Calculated properties

Compound; Symmetry; experiment; Method; Result
MgNi2H4 (magnesium nickel hydride); #63; -; GGA-PBEsol; "density 4.97 g/cm^3; signed distance to the hull of all other phases (positive above) 69 meV atom⁻¹; DOS at the Fermi level 0.15 per eV per atom"
Bi2Mg6Al3SbTe6; #157; -; r2SCAN+rVV10; "density 4.35 g/cm^3; E_coh 3.17 eV/atom"
ZnFe2O3 (zinc iron oxide); #22; -; r2SCAN+U; density 5.11 g/cm^3
LaCuSe2; P3m1; LaCuSe2 (monoclinic, P21/c): density 6.65 g/cm³ (X-ray); r²SCAN; "density 5.85 g/cm^3; signed distance to the hull of all other phases (positive above) 96 meV atom⁻¹; E_coh 4.67 eV/atom"